Q: What does HSE06 hybrid DFT give for the Liᵢ–Pt_{Si} pair in silicon (Si) (charge 0, spin 1/2, about C1 symmetry, nucleus: Si with 1 Pt at 2.34 Å, 3 Si at 2.37 to 2.38 Å and 1 Li at 2.66 Å, 2.34 Å from the atom with the most spin) (remark: the ground state is unsure; rough, as it's sensitive to the k-mesh; the isotropic part lacks core polarization)?
A: The smallest-magnitude principal value of the ²⁹Si hyperfine tensor is 24.5 MHz, the median-magnitude eigenvalue of A(²⁹Si) is 24.9 MHz and the largest-magnitude principal value of the ²⁹Si hyperfine tensor is 28.8 MHz.

Q: What does HSE06 hybrid DFT give for Re on Si's site in 4H-SiC (P63mc) (4H polytype, charge 0, spin 1/2, on the hexagonal site of Si, about Cs symmetry, nucleus: Si with 4 C at 1.86 to 1.89 Å, 3.11 Å from the atom with the most spin) (remark: a mean over unlike nuclei or directions; the isotropic part lacks core polarization)?
A: The smallest-magnitude principal value of the ²⁹Si hyperfine tensor is -18.4 MHz, the median-magnitude eigenvalue of A(²⁹Si) is -18.4 MHz and the largest-magnitude principal value of the ²⁹Si hyperfine tensor is -27.8 MHz.

Q: What does HSE06 hybrid DFT give for Ni on Si's site in zinc-blende SiGe (F-43m) (an ordered alloy, charge +1, spin 1/2, about C3v symmetry, nucleus: Si with 4 Ge at 2.39 to 2.41 Å, 3.94 Å from the atom with the most spin, mean of 3 alike) (remark: sensitive to the k-mesh; the isotropic part lacks core polarization)?
A: The smallest-magnitude principal value of the ²⁹Si hyperfine tensor is -13.3 MHz, the median-magnitude eigenvalue of A(²⁹Si) is -14.3 MHz and the largest-magnitude principal value of the ²⁹Si hyperfine tensor is -27.9 MHz.

Q: What does HSE06 hybrid DFT give for the Liᵢ–Sn_{Si} pair in alpha-quartz silica (P3₂21) (charge 0, spin 1/2, about C1 symmetry, nucleus: Si with 4 O at 1.59 to 1.62 Å, 3.22 Å from the atom with the most spin) (remark: the isotropic part lacks core polarization)?
A: The smallest-magnitude principal value of the ²⁹Si hyperfine tensor is -4.24 MHz, the median-magnitude eigenvalue of A(²⁹Si) is -4.49 MHz and the largest-magnitude principal value of the ²⁹Si hyperfine tensor is -8.40 MHz.

Q: What does HSE06 hybrid DFT give for Si on Hf's site next to interstitial Li in monoclinic HfO2 (P21/c) (charge 0, spin 1/2, about C1 symmetry, nucleus: Si with 3 O at 1.64 to 1.67 Å and 1 Li at 2.36 Å, part of the defect and with the most spin) (remark: this charge is never the stable one; the isotropic part lacks core polarization)?
A: The smallest-magnitude principal value of the ²⁹Si hyperfine tensor is -1257 MHz, the median-magnitude eigenvalue of A(²⁹Si) is -1258 MHz and the largest-magnitude principal value of the ²⁹Si hyperfine tensor is -1445 MHz.

Task: estimate the HSE06 hybrid DFT result for Ti on Hf's site next to interstitial H in HfSiO4 (I41/amd) (charge 0, spin 1/2, about C1 symmetry, nucleus: Si with 4 O at 1.60 to 1.69 Å, 3.86 Å from the atom with the most spin) (remark: the isotropic part lacks core polarization).
Answer: smallest-magnitude principal value of the ²⁹Si hyperfine tensor -1.10 MHz, median-magnitude eigenvalue of A(²⁹Si) -1.15 MHz and largest-magnitude principal value of the ²⁹Si hyperfine tensor -2.15 MHz

Q: What does HSE06 hybrid DFT give for Ge on Si's site next to Mg on Si's site in beta-Si3N4 (P63/m) (charge -1, spin 1/2, about Cs symmetry, nucleus: Si with 4 N at 1.72 to 1.73 Å, 1.73 Å from the atom with the most spin) (remark: the isotropic part lacks core polarization)?
A: The smallest-magnitude principal value of the ²⁹Si hyperfine tensor is 28.4 MHz, the median-magnitude eigenvalue of A(²⁹Si) is 28.8 MHz and the largest-magnitude principal value of the ²⁹Si hyperfine tensor is 29.7 MHz.

Task: estimate the HSE06 hybrid DFT result for the Nᵢ–Si_{Al} pair in aluminum nitride (AlN) (charge +1, spin 1/2, about Cs symmetry, nucleus: Si with 4 N at 1.70 to 1.76 Å, part of the defect, 1.7 Å from the atom with the most spin) (remark: the isotropic part lacks core polarization).
Answer: smallest-magnitude principal value of the ²⁹Si hyperfine tensor 19.0 MHz, median-magnitude eigenvalue of A(²⁹Si) 19.2 MHz and largest-magnitude principal value of the ²⁹Si hyperfine tensor 21.6 MHz

Task: estimate the HSE06 hybrid DFT result for the Si_{Y}–Si_{Y} pair in cubic yttrium oxide (Ia3̄) (charge +1, spin 1/2, on the Y site with 6 O at a mean 2.28 Å and the Y site with 6 O at a mean 2.28 Å, about C1 symmetry, nucleus: Si with 4 O at 1.65 to 1.70 Å, part of the defect, 3.63 Å from the atom with the most spin) (remark: this charge is never the stable one; the isotropic part lacks core polarization).
Answer: smallest-magnitude principal value of the ²⁹Si hyperfine tensor -1.62 MHz, median-magnitude eigenvalue of A(²⁹Si) -1.71 MHz and largest-magnitude principal value of the ²⁹Si hyperfine tensor -2.15 MHz

Task: estimate the HSE06 hybrid DFT result for Be on Ga's site next to Si on Ga's site in β-Ga2O3 (C2/m) (charge +1, spin 1/2, on the Ga site with 4 O at a mean 1.84 Å and the Ga site with 4 O at a mean 1.84 Å, about Cs symmetry, nucleus: Si with 4 O at 1.64 to 1.65 Å, part of the defect, 3.22 Å from the atom with the most spin) (remark: the isotropic part lacks core polarization).
Answer: smallest-magnitude principal value of the ²⁹Si hyperfine tensor -0.18 MHz, median-magnitude eigenvalue of A(²⁹Si) 1.25 MHz and largest-magnitude principal value of the ²⁹Si hyperfine tensor 1.26 MHz

Task: estimate the HSE06 hybrid DFT result for the V_{In}–Si_{In} pair in indium phosphide (InP) (charge -1, spin 1/2, about C1 symmetry, nucleus: Si with 4 P at 2.24 to 2.33 Å, part of the defect, 4.98 Å from the atom with the most spin) (remark: the isotropic part lacks core polarization).
Answer: smallest-magnitude principal value of the ²⁹Si hyperfine tensor 0.44 MHz, median-magnitude eigenvalue of A(²⁹Si) 0.73 MHz and largest-magnitude principal value of the ²⁹Si hyperfine tensor 0.82 MHz

Task: estimate the HSE06 hybrid DFT result for the N_{O}–N_{O} pair in zirconium silicate (ZrSiO₄) (I4₁/amd) (charge +1, spin 1/2, about C1 symmetry, nucleus: Si with 3 O at 1.62 Å and 1 N at 1.77 Å, 2.57 Å from the atom with the most spin) (remark: a lower, rearranged state exists; the isotropic part lacks core polarization).
Answer: smallest-magnitude principal value of the ²⁹Si hyperfine tensor -57.4 MHz, median-magnitude eigenvalue of A(²⁹Si) -58.2 MHz and largest-magnitude principal value of the ²⁹Si hyperfine tensor -78.4 MHz